| compound | symmetry | system | functional | remark | smallest-magnitude principal value of the ¹⁴N hyperfine tensor [MHz] | ¹⁴N HFC principal value A$_{ii}$ (second largest in magnitude) [MHz] | largest-magnitude principal component of the nitrogen-14 hyperfine interaction [MHz] | core polarisation term of the ¹⁴N isotropic HFCC [MHz] |
|---|---|---|---|---|---|---|---|---|
| wurtzite AlN | P6$_3$mc | Ni dopant on an Al site, charge +1, spin 1, about C3v symmetry, nucleus: N with 4 Al at 1.88 to 1.90 Å, 4.78 Å from the atom with the most spin, mean of 6 alike | HSE06 | may be spin-contaminated | 0.31 | 0.32 | 1.39 | -0.29 |